When cubic CeSn<sub>3</sub>S<sub>8</sub> (Pm-3m) is calculated with MS1, the density of states within about 0.4 eV of the Fermi level is 0.768 states/eV per atom.
When orthorhombic V<sub>4</sub>MoCr<sub>3</sub> (Pmmm) is calculated with HSE06, the density of states within about 0.4 eV of the Fermi level is 0.698 states/eV per atom.
We ran LDA on C15 TiCo<sub>2</sub> and found that its density of states within about 0.4 eV of the Fermi level is 1.395 states/eV per atom.
When a Br<sub>B</sub> center in tetragonal V<sub>3</sub>B<sub>2</sub> (P4/mbm) (1 in 12) is calculated with LDA, the density of states within about 0.4 eV of the Fermi level is 0.419 states/eV per atom.
We ran TASK on TiCuAl4 (I4/mmm) and found that its density of states within about 0.4 eV of the Fermi level is 0.686 states/eV per atom.
We ran SCAN+rVV10 on a Ti<sub>Hf</sub> center (next to 3 C and 3 N) in monoclinic Hf<sub>3</sub>Zr<sub>2</sub>C<sub>2</sub>N<sub>3</sub> (C2/m) (1 in 9) and found that its density of states within about 0.4 eV of the Fermi level is 0.224 states/eV per atom.
When tetragonal Y<sub>2</sub>Ni<sub>3</sub>ZnGe<sub>4</sub> (P-4m2) is calculated with HISS, the density of states within about 0.4 eV of the Fermi level is 0.273 states/eV per atom.
When trigonal BaCaZn<sub>2</sub>Ge<sub>2</sub> (P-3m1) is calculated with r2SCAN, the density of states within about 0.4 eV of the Fermi level is 0.200 states/eV per atom.
We ran SOGGA on rhombohedral Ta<sub>3</sub>Nb<sub>3</sub>Pt<sub>2</sub> (R32) and found that its density of states within about 0.4 eV of the Fermi level is 1.001 states/eV per atom.
When a neutral V<sub>Sc</sub> center in monoclinic LaY<sub>2</sub>ScP<sub>4</sub> (P2/m) (32-atom cell) is calculated with PBEsol, the density of states within about 0.4 eV of the Fermi level is 0.370 states/eV per atom.
When a neutral Vac<sub>Pd</sub> center (site 3 of 4) in tetragonal Nb<sub>2</sub>VPd<sub>9</sub> (P4/mmm) (24-atom cell) is calculated with PBEsol (remark: doubtful), the density of states within about 0.4 eV of the Fermi level is 0.959 states/eV per atom.
We ran PBEsol on a neutral Zn<sub>In</sub> center in hexagonal Hf<sub>4</sub>ZnInN<sub>2</sub> (P-6m2) (32-atom cell) and found that its density of states within about 0.4 eV of the Fermi level is 0.344 states/eV per atom.
We ran MS-B86bl on a neutral Mg interstitial in BaMg11Zn (C2/m) (52-atom cell) and found that its density of states within about 0.4 eV of the Fermi level is 0.422 states/eV per atom.
When a neutral V<sub>Co</sub> center (next to 8 Co and 4 Cu) in orthorhombic Co<sub>5</sub>Cu<sub>3</sub> (Fmm2) (32-atom cell) is calculated with PBEsol, the density of states within about 0.4 eV of the Fermi level is 1.043 states/eV per atom, the spin polarisation near the Fermi level is -65.68 %, the net spin moment of the cell is 30.79 μB and the largest spin moment on one atom is 1.694 μB.
We ran r²SCAN+SOC on orthorhombic Ca<sub>2</sub>IrO<sub>4</sub> (Cmmm) and found that its density of states within about 0.4 eV of the Fermi level is 0.380 states/eV per atom.
We ran r2SCAN on a neutral V<sub>F</sub> center (4-fold site) in orthorhombic FeAg<sub>3</sub>F<sub>7</sub> (Cmmm) (33-atom cell) (remark: not the ground state; doubtful: the average over energy may be far from the value at the Fermi level itself, and can even change the other way) and found that its density of states within about 0.4 eV of the Fermi level is 0.348 states/eV per atom and its spin polarisation near the Fermi level is 40.95 %.